Within HSE06, Cu2OF2 [Fddd] (remark: the magnetic order is undecided) is found to have a highest magnetic moment on any atom of 0.76 μ_B and a magnetisation μ0M of 0.00 T. monoclinic Co6CaO12 [#15] was studied in r²SCAN+U, where its highest magnetic moment on any atom equals 0.99 μ_B, its magnetisation μ0M equals 0.00 T and its energy by which FM order is favored over the best competing order equals -17 meV per magnetic atom. Within r²SCAN, orthorhombic AlFeN2 [#33] is found to have a highest magnetic moment on any atom of 3.42 μ_B, a magnetisation μ0M of 0.00 T and an energy by which FM order is favored over the best competing order of -492 meV per magnetic atom. Experiment gives NiLa2O4 (phase not stated) an ordered moment of 1.68 μB (for Ni, neutron diffraction). Within r²SCAN+U, orthorhombic NiLa2O4 [#71] is found to have a highest magnetic moment on any atom of 1.60 μ_B, a magnetisation μ0M of 0.00 T and an energy by which FM order is favored over the best competing order of -122 meV per magnetic atom. orthorhombic NiTe2O5 [#62] was studied in r²SCAN+U, where its highest magnetic moment on any atom equals 1.70 μ_B, its magnetisation μ0M equals 0.00 T and its energy by which FM order is favored over the best competing order equals -4 meV per magnetic atom. Within r²SCAN, cubic SnCrVSc [#216] is found to have a highest magnetic moment on any atom of 3.63 μ_B, a magnetisation μ0M of 0.00 T and an energy by which FM order is favored over the best competing order of -576 meV per magnetic atom. VW2Se2S2 [P-1] was studied in r²SCAN+rVV10, where its highest magnetic moment on any atom equals 2.25 μ_B, its magnetisation μ0M equals 0.00 T and its energy by which FM order is favored over the best competing order equals -145 meV per magnetic atom. Within r²SCAN+U, monoclinic CoPbSiO4 [#4] (remark: the magnetic order is undecided) is found to have a highest magnetic moment on any atom of 2.52 μ_B, a magnetisation μ0M of 0.00 T and an energy by which FM order is favored over the best competing order of -1.8 meV per magnetic atom. Within r²SCAN+rVV10, hexagonal SnCuTi [#186] (remark: the magnetic order is undecided) is found to have a highest magnetic moment on any atom of 0.30 μ_B, a magnetisation μ0M of 0.00 T, an abs(P(EF)) of 0.00 % and an energy by which FM order is favored over the best competing order of -1 meV per magnetic atom. Fe5AlB2 [I4/mcm] was studied in r²SCAN, where its highest magnetic moment on any atom equals 2.56 μ_B, its magnetisation μ0M equals 1.63 T, its abs(P(EF)) equals 18 % and its energy by which FM order is favored over the best competing order equals 65 meV per magnetic atom. Within r²SCAN, L21 VFe2Si is found to have a highest magnetic moment on any atom of 1.45 μ_B, a magnetisation μ0M of 0.00 T and an abs(P(EF)) of 0.00 %. Mg4WO5 [R-3m] was studied in r²SCAN+U (remark: the magnetic order is undecided), where its highest magnetic moment on any atom equals 0.17 μ_B, its magnetisation μ0M equals 0.00 T, its abs(P(EF)) equals 0.00 % and its energy by which FM order is favored over the best competing order equals -2 meV per magnetic atom. Within r²SCAN+U, orthorhombic Ir2Rh4Pt3Ni3O18 [#55] is found to have a highest magnetic moment on any atom of 1.67 μ_B, a magnetisation μ0M of 0.07 T, an abs(P(EF)) of 16 % and an energy by which FM order is favored over the best competing order of 19 meV per magnetic atom. monoclinic Nd7Ba2P6 [#12] was studied in r²SCAN+rVV10 (remark: 4f moments left out), where its highest magnetic moment on any atom equals 0.08 μ_B, its magnetisation μ0M equals 0.00 T, its abs(P(EF)) equals 0.00 % and its energy by which FM order is favored over the best competing order equals -34 meV per magnetic atom. tetragonal NiLaSrO4 [#107] was studied in r²SCAN, where its highest magnetic moment on any atom equals 1.05 μ_B, its magnetisation μ0M equals 0.00 T, its abs(P(EF)) equals 0.00 % and its energy by which FM order is favored over the best competing order equals -5 meV per magnetic atom. Within r²SCAN, hexagonal YLu2 [#191] is found to have a highest magnetic moment on any atom of 0.16 μ_B, a magnetisation μ0M of 0.00 T, an abs(P(EF)) of 0.00 % and an energy by which FM order is favored over the best competing order of -17 meV per magnetic atom. Within r²SCAN, Mo4Al3Ge5 [P3212] (remark: the magnetic order is undecided) is found to have a highest magnetic moment on any atom of 0.07 μ_B, a magnetisation μ0M of 0.02 T, an abs(P(EF)) of 9 % and an energy by which FM order is favored over the best competing order of 0.0 meV per magnetic atom. Within r²SCAN+U, CuTa2O6 [Pbcn] is found to have a highest magnetic moment on any atom of 0.75 μ_B, a magnetisation μ0M of 0.00 T and an energy by which FM order is favored over the best competing order of -2 meV per magnetic atom. tetragonal MnSiN2 [#92] was studied in r²SCAN, where its highest magnetic moment on any atom equals 3.88 μ_B, its magnetisation μ0M equals 0.00 T and its energy by which FM order is favored over the best competing order equals -231 meV per magnetic atom. Ni(NO3)2 [Pa-3] was studied in r²SCAN+U (remark: the magnetic order is undecided), where its highest magnetic moment on any atom equals 1.73 μ_B, its magnetisation μ0M equals 0.23 T and its energy by which FM order is favored over the best competing order equals 1 meV per magnetic atom. Within r²SCAN, rhombohedral VTiMgB2N2 [#160] (remark: the magnetic order is undecided) is found to have a highest magnetic moment on any atom of 0.41 μ_B, a magnetisation μ0M of 0.00 T, an abs(P(EF)) of 0.00 % and an energy by which FM order is favored over the best competing order of -2 meV per magnetic atom. triclinic CoTa11Si4 [#2] was studied in r²SCAN (remark: the magnetic order is undecided), where its highest magnetic moment on any atom equals 1.41 μ_B, its magnetisation μ0M equals 0.07 T, its abs(P(EF)) equals 2 % and its energy by which FM order is favored over the best competing order equals 1 meV per magnetic atom. WMo2O6 [P321] was studied in r²SCAN+U, where its highest magnetic moment on any atom equals 1.79 μ_B, its magnetisation μ0M equals 0.66 T and its energy by which FM order is favored over the best competing order equals 5 meV per magnetic atom. tetragonal TiMnN2 [#122] was studied in r²SCAN, where its highest magnetic moment on any atom equals 3.54 μ_B, its magnetisation μ0M equals 0.00 T and its energy by which FM order is favored over the best competing order equals -366 meV per magnetic atom. Within r²SCAN, cubic Cu7Mn [#225] is found to have a highest magnetic moment on any atom of 3.89 μ_B, a magnetisation μ0M of 0.00 T, an abs(P(EF)) of 0.00 % and an energy by which FM order is favored over the best competing order of -39 meV per magnetic atom. orthorhombic SnMn2Te4 [#62] was studied in r²SCAN+rVV10, where its highest magnetic moment on any atom equals 4.42 μ_B, its magnetisation μ0M equals 0.00 T and its energy by which FM order is favored over the best competing order equals -54 meV per magnetic atom. Within r²SCAN+U, Nb2V4O9 [P-1] is found to have a highest magnetic moment on any atom of 2.09 μ_B, a magnetisation μ0M of 0.00 T and an energy by which FM order is favored over the best competing order of -130 meV per magnetic atom. tetragonal VO2 [#87] was studied in r²SCAN+U, where its highest magnetic moment on any atom equals 0.74 μ_B, its magnetisation μ0M equals 0.00 T and its energy by which FM order is favored over the best competing order equals -16 meV per magnetic atom. orthorhombic VTi2O6 [#31] was studied in r²SCAN+U, where its highest magnetic moment on any atom equals 0.75 μ_B, its magnetisation μ0M equals 0.00 T and its energy by which FM order is favored over the best competing order equals -1 meV per magnetic atom. Within r²SCAN+rVV10, Ba4AgAs [R-3m] (remark: the magnetic order is undecided) is found to have a highest magnetic moment on any atom of 0.04 μ_B, a magnetisation μ0M of 0.03 T and an abs(P(EF)) of 3 %. CrGeO4 [Cmmm] was studied in r²SCAN, where its highest magnetic moment on any atom equals 1.82 μ_B, its magnetisation μ0M equals 0.41 T, its abs(P(EF)) equals 100 % and its energy by which FM order is favored over the best competing order equals 19.2 meV per magnetic atom. Within r²SCAN, cubic ReTi3 [#225] is found to have a highest magnetic moment on any atom of 1.08 μ_B, a magnetisation μ0M of 0.46 T, an abs(P(EF)) of 19 % and an energy by which FM order is favored over the best competing order of 38 meV per magnetic atom.